Computed values

[PBEsol at r2SCAN's lattice] gallium monoarsenide (GaAs), boron-on-gallium substitution adjacent to hydrogen in an interstitial position, q = 0, C3v: bond length r(B–H) at the defect centre (64-site cell, one-point Brillouin-zone sampling) = 1.268 Å
[DFT-r2SCAN] magnesium monoxide (MgO), boron-on-magnesium substitution adjacent to hydrogen in an interstitial position, q = 0, C3v: B–H bond length at the defect = 1.137 Å, net spin magnetic moment = 0 Bohr magnetons